Simulation summary

HSE06 hybrid DFT run on Rb2PbTe2 (rubidium lead telluride) (space group Ibam) finished: calculated band gap = 1.92 eV